When tetragonal YPtZnAl2 (space group I4mm, No. 107) is calculated with r2SCAN+SOC, the density of states within about 0.2 eV of the Fermi level is 0.453 states/eV per atom.

We ran HSE12s+SOC on orthorhombic RuP (ruthenium monophosphide) (space group Cmcm, No. 63) and found that its density of states within about 0.2 eV of the Fermi level is 0.350 states/eV per atom and its mean Fermi velocity is 6.685 10⁵ m/s.

We ran r²SCAN on tetragonal HfIr2Cu (space group P4/mmm, No. 123) and found that its density of states within about 0.2 eV of the Fermi level is 0.803 states/eV per atom and its mean Fermi velocity is 3.118 10⁵ m/s.

We ran GGA-PBEsol on tetragonal ScRh2NiB (space group P4/mmm, No. 123) (+1.5% biaxial strain parallel to (110)) and found that its density of states within about 0.2 eV of the Fermi level is 0.064 states/eV per atom, its energy relative to the unstrained cell is 6.161 meV/atom and its mean in-plane stress, positive in tension is 5.074 GPa.

We ran GGA-PBEsol on Ni3Sn-type Ti3In and found that its density of states within about 0.2 eV of the Fermi level is 0.950 states/eV per atom.

When Au2Sb (space group Fm-3m) is calculated with r²SCAN, the density of states within about 0.2 eV of the Fermi level is 0.339 states/eV per atom and the mean Fermi velocity is 9.001 10⁵ m/s.

When rhombohedral Hf2SnN (space group R3m, No. 160) is calculated with r²SCAN, the density of states within about 0.2 eV of the Fermi level is 0.345 states/eV per atom, the mean Fermi velocity is 6.891 10⁵ m/s, the Drude plasma energy (mean over directions) is 5.309 eV, the Drude plasma energy (in the basal plane) is 6.084 eV, the Drude plasma energy (along c) is 3.245 eV and the resistivity times mean free path, ρλ (mean over directions) is 13.12 10⁻¹⁶ Ω m².

We ran rev-vdW-DF2 on hexagonal Ta2P3 (space group P-6m2, No. 187) (at the lattice parameters of Mo2P3) and found that its density of states within about 0.2 eV of the Fermi level is 0.562 states/eV per atom.

We ran EV93 on monoclinic Ti2CrMn2Fe (space group C2/m, No. 12) (remark: doubtful) and found that its density of states within about 0.2 eV of the Fermi level is 0.793 states/eV per atom, its spin polarisation near the Fermi level is 9.87 % and its largest spin moment on one atom is 1.875 μB.

We ran r2SCAN+rVV10 on V3Co4Zn (space group R-3m) and found that its density of states within about 0.2 eV of the Fermi level is 0.601 states/eV per atom, its spin polarisation near the Fermi level is 98.73 % and its largest spin moment on one atom is 1.420 μB.

We ran HSE on monoclinic Ta2W2Mo (space group C2/m, No. 12) and found that its density of states within about 0.2 eV of the Fermi level is 0.440 states/eV per atom.

When Cu7Ge (space group Fm-3m) (+1.5% shear strain between [110] and [001]) is calculated with MS2, the density of states within about 0.2 eV of the Fermi level is 0.272 states/eV per atom, the energy relative to the unstrained cell is 0.783 meV/atom and the shear stress is 1.360 GPa.

We ran GGA-PBEsol on tetragonal ZnNi4AlP (space group P4/mmm, No. 123) and found that its density of states within about 0.2 eV of the Fermi level is 0.669 states/eV per atom, its shear modulus (Hill average) is 68.20 GPa, its Young's modulus (Hill average) is 182.1 GPa, its elastic constant C11 is 266.5 GPa, its elastic constant C12 is 125.1 GPa and its elastic constant C13 is 152.2 GPa.

When tetragonal CaLaNi (space group I4mm, No. 107) is calculated with GGA-PBEsol, the density of states within about 0.2 eV of the Fermi level is 1.135 states/eV per atom, the shear modulus (Hill average) is 15.31 GPa, the Young's modulus (Hill average) is 40.16 GPa, the elastic constant C11 is 81.36 GPa, the elastic constant C12 is 22.78 GPa and the elastic constant C13 is 18.19 GPa.

We ran AM05 on TaNbAg3 (space group Cmcm) (remark: doubtful) and found that its density of states within about 0.2 eV of the Fermi level is 0.874 states/eV per atom.

When Mo2Co (space group I4/mcm) (on the lattice of Ta2Co) is calculated with r2SCAN-L, the density of states within about 0.2 eV of the Fermi level is 1.237 states/eV per atom.

When rutile vanadium(IV) oxide (space group P4_2/mnm, No. 136) (+1% uniaxial strain parallel to [110]) is calculated with LAK, the density of states within about 0.2 eV of the Fermi level is 0.430 states/eV per atom, the spin polarisation near the Fermi level is 100 % and the largest spin moment on one atom is 1.141 μB.

We ran r²SCAN on trigonal Mn2AlSi2 (space group P-3m1, No. 164) (remark: not the ground state) and found that its density of states within about 0.2 eV of the Fermi level is 0.365 states/eV per atom, its spin polarisation near the Fermi level is -60.90 % and its largest spin moment on one atom is 2.341 μB.

When orthorhombic LaAgSi2 (space group Cmcm, No. 63) is calculated with GGA-PBEsol, the density of states within about 0.2 eV of the Fermi level is 0.271 states/eV per atom.

We ran r2SCAN+D3(BJ) on BaAl2C2 (space group P-3m1) (on the lattice of SrAl2C2) and found that its density of states within about 0.2 eV of the Fermi level is 0.143 states/eV per atom.

When tetragonal Mg4Zn3Ga (space group P4/mmm, No. 123) is calculated with MS-B86bl, the density of states within about 0.2 eV of the Fermi level is 0.323 states/eV per atom.

We ran HSEsol on tetragonal MgScTa (space group I4mm, No. 107) and found that its density of states within about 0.2 eV of the Fermi level is 0.350 states/eV per atom and its mean Fermi velocity is 3.226 10⁵ m/s.

We ran r²SCAN on tetragonal ordered In0.5Al0.5Ge (space group P4/mmm, No. 123) (at the lattice parameters of InAlSn2) and found that its density of states within about 0.2 eV of the Fermi level is 0.419 states/eV per atom and its mean Fermi velocity is 9.634 10⁵ m/s.

We ran r2SCAN+rVV10 on tetragonal Fe2Pd3Au (space group P4/mmm, No. 123) and found that its density of states within about 0.2 eV of the Fermi level is 0.672 states/eV per atom, its spin polarisation near the Fermi level is -64.86 % and its largest spin moment on one atom is 3.333 μB.

When monoclinic Ga3BAsSb2P (space group Pm, No. 6) is calculated with r2SCAN+SOC, the density of states within about 0.2 eV of the Fermi level is 0.038 states/eV per atom.

When Ta2SiP3 (space group P-4m2) (on the lattice of Hf2SiP3) is calculated with WC, the density of states within about 0.2 eV of the Fermi level is 0.304 states/eV per atom.

When orthorhombic W2CoCu (space group Pmm2, No. 25) is calculated with LDA, the density of states within about 0.2 eV of the Fermi level is 0.797 states/eV per atom and the mean Fermi velocity is 3.346 10⁵ m/s.

We ran optB86b-vdW on tetragonal ScNb2Mg (space group P4/mmm, No. 123) (remark: doubtful: the average over energy may be far from the value at the Fermi level itself, and can even change the other way) and found that its density of states within about 0.2 eV of the Fermi level is 1.153 states/eV per atom.

We ran GGA-PBEsol on tetragonal CdIn5 (space group P4/mmm, No. 123) and found that its density of states within about 0.2 eV of the Fermi level is 0.454 states/eV per atom.

When trigonal Al3BN2P2 (space group P3m1, No. 156) is calculated with AM05, the density of states within about 0.2 eV of the Fermi level is 0.073 states/eV per atom.

We ran r²SCAN on cubic CaCo3B (space group Pm-3m, No. 221) (remark: doubtful: the cell's symmetry or starting geometry may have kept it from a lower structure) and found that its density of states within about 0.2 eV of the Fermi level is 0.470 states/eV per atom.

When hexagonal Ti6Al2As (space group P-62m, No. 189) (at the lattice parameters of Ti6Ga2As) is calculated with r²SCAN, the density of states within about 0.2 eV of the Fermi level is 0.804 states/eV per atom.